r²SCAN+rVV10 run on MgCu2SiSe4 in Pmn2_1, Bi-on-Si substitution (Bi_Si), sublattice concentration 1/4 finished: net μ_spin per cell = 0.950 μB, largest single-site spin moment (m_max) = 0.110 μB
r²SCAN+D3(BJ) run on Ba3NF3 in P2_1/m, Se-on-N substitution (Se_N), sublattice concentration 1/4 finished: net μ_spin per cell = 1 μB, largest single-site spin moment (m_max) = 0.028 μB
TM run on zircon-type ZrSiO4, H-on-O substitution (H_O), sublattice concentration 1/24 finished: net μ_spin per cell = 1 μB, largest single-site spin moment (m_max) = 0.314 μB
DFT (PBEsol) run on ZrVPt6 in P4/mmm, neutral Pt vacancy (next to 8 Pt and 4 Zr), 32-atom cell (remark: doubtful) finished: net μ_spin per cell = 4.844 μB
PBEsol+U run on alpha-TeO2 in P4_12_12, Cu-on-Te substitution (Cu_Te), sublattice concentration 1/16 (remark: doubtful: the moment doesn't fit the electron count, so bands are partly filled on this k-mesh) finished: net μ_spin per cell = 0.833 μB, largest single-site spin moment (m_max) = 0.101 μB
r2SCAN meta-GGA run on Be2SSe in P-4m2, As-on-S substitution (As_S), sublattice concentration 1/16 finished: net μ_spin per cell = 1 μB, largest single-site spin moment (m_max) = 0.271 μB
r²SCAN0 run on HCuTlSO5 in P2_1/m, neutral missing O atom (v_O) (site 1 of 4), 36 atoms per supercell finished: net μ_spin per cell = 2 μB, largest single-site spin moment (m_max) = 0.816 μB
r²SCAN+rVV10 run on Al2TaNbO8 in Cm, neutral missing Al atom (v_Al) (site 1 of 2), 36 atoms per supercell finished: net μ_spin per cell = 3 μB, largest single-site spin moment (m_max) = 0.717 μB
SCAN+rVV10 run on Rb2MgFeH6 in P-3m1, neutral Fe self-interstitial (Fe_i), 60 atoms per supercell finished: net μ_spin per cell = 4 μB, largest single-site spin moment (m_max) = 2.745 μB
DFT (PBEsol) run on TlGeVCl6 in P312, Cd-on-Tl substitution (Cd_Tl), with 25% cadmium finished: net μ_spin per cell = 9 μB, largest single-site spin moment (m_max) = 2.020 μB
EV93 run on HFeO2 in P1, Co substituting for Fe (site 2 of 2), 1 in 16 finished: net μ_spin per cell = 0.992 μB, largest single-site spin moment (m_max) = 3.850 μB
r²SCAN+D3(BJ) run on K3BiAs6Se12 in P-3, neutral As vacancy, 44-atom cell finished: net μ_spin per cell = 1 μB, largest single-site spin moment (m_max) = 0.271 μB
DFT (PBEsol) run on epsilon-FeSi in P213, Ru substituting for Si, 1 in 16 (remark: doubtful: the moment doesn't fit the electron count, so bands are partly filled on this k-mesh) finished: net μ_spin per cell = 3.733 μB, largest single-site spin moment (m_max) = 0.702 μB
r2SCAN meta-GGA run on NaFe2BiO6 in R3, neutral missing Fe atom (v_Fe) (site 1 of 2), 40 atoms per supercell finished: net μ_spin per cell = 24 μB, largest single-site spin moment (m_max) = 3.437 μB
DFT (PBEsol) run on In2PAs in P3m1, neutral missing As atom (v_As) (site 1 of 4), 48 atoms per supercell (remark: doubtful) finished: net μ_spin per cell = 0.245 μB, largest single-site spin moment (m_max) = 0.020 μB
DFT-LDA run on Sc3AlO6 in R-3, P-on-O substitution (P_O) (site 2 of 2), sublattice concentration 1/24 finished: net μ_spin per cell = 1 μB, largest single-site spin moment (m_max) = 0.507 μB
DFT (PBEsol) run on IrRhIn2 in Fm-3m, Co-on-Ir substitution (Co_Ir), sublattice concentration 1/8 (remark: doubtful) finished: net μ_spin per cell = 1.077 μB
r²SCAN+D3(BJ)-ATM run on Sr3Ga3Ge2TaO14 in P321, neutral missing Sr atom (v_Sr), 46 atoms per supercell finished: net μ_spin per cell = 2 μB, largest single-site spin moment (m_max) = 0.439 μB
r2SCAN meta-GGA run on Ti5In6 in C2/m, vanadium-on-Ti substitution (site 2 of 3), sublattice concentration 1/15 (remark: doubtful) finished: net μ_spin per cell = 1.792 μB
HSE06+D3(BJ) run on In4Ga4SeTe7 in Pm, Ge-on-Ga substitution (Ge_Ga) (site 2 of 4), sublattice concentration 1/8 (remark: doubtful) finished: net μ_spin per cell = 0.500 μB, largest single-site spin moment (m_max) = 0.083 μB
DFT (PBEsol) run on LiTaCoAl in F-43m, neutral Ta-on-Li antisite, 32-atom cell (remark: doubtful: the moment doesn't fit the electron count, so bands are partly filled on this k-mesh) finished: net μ_spin per cell = 0.666 μB, largest single-site spin moment (m_max) = 0.177 μB
WC run on ScIn5N6 in P3m1, neutral missing In atom (v_In) (site 5 of 5), 36 atoms per supercell finished: net μ_spin per cell = 3 μB, largest single-site spin moment (m_max) = 0.756 μB
r²SCAN-L run on SrSiO3 in Pm-3m, Zr-on-Sr substitution (Zr_Sr), sublattice concentration 1/8 (remark: doubtful: the moment doesn't fit the electron count, so bands are partly filled on this k-mesh) finished: net μ_spin per cell = 1.481 μB, largest single-site spin moment (m_max) = 1.095 μB
TASK run on 6H-perovskite Ba3CaRu2O9, Cl-on-O substitution (Cl_O) (next to 1 Ru), sublattice concentration 1/18 (remark: not the ground state; doubtful: the moment doesn't fit the electron count, so bands are partly filled on this k-mesh) finished: net μ_spin per cell = 7.333 μB, largest single-site spin moment (m_max) = 1.532 μB
r2SCAN meta-GGA run on RbK2LaBr6 in R3, neutral missing La atom (v_La), 40 atoms per supercell finished: net μ_spin per cell = 3 μB, largest single-site spin moment (m_max) = 0.443 μB
DFT (PBEsol) run on Na2HSI in P2_1/m, P-on-S substitution (P_S), sublattice concentration 1/8 finished: net μ_spin per cell = 1 μB
rVV10 run on MnPtSe4 in C2/m, vanadium-on-Mn substitution, sublattice concentration 1/6 (remark: not the ground state; doubtful: the moment doesn't fit the electron count, so bands are partly filled on this k-mesh) finished: net μ_spin per cell = 16.11 μB, largest single-site spin moment (m_max) = 3.038 μB
TASK run on Cd2InAl3O8 in Cm, Ag-on-Cd substitution (Ag_Cd) (site 2 of 2), sublattice concentration 1/4 finished: net μ_spin per cell = 1 μB, largest single-site spin moment (m_max) = 0.341 μB
r2SCAN meta-GGA run on MnPd7 in Fm-3m, neutral missing Mn atom (v_Mn), 32 atoms per supercell (remark: not the ground state; doubtful) finished: net μ_spin per cell = 23.91 μB
MS-B86bl run on beta-SeO2, As-on-Se substitution (As_Se) (site 1 of 2), sublattice concentration 1/8 finished: net μ_spin per cell = 1 μB, largest single-site spin moment (m_max) = 0.248 μB
DFT (PBEsol) run on BaRhBiO6 in P312, neutral Ba self-interstitial (Ba_i), 27 atoms per supercell finished: net μ_spin per cell = 4 μB, largest single-site spin moment (m_max) = 0.657 μB
r²SCAN+D3(BJ) run on TeOF2 in Pca21, N substituting for O, 12.5% N finished: net μ_spin per cell = 1 μB, largest single-site spin moment (m_max) = 0.325 μB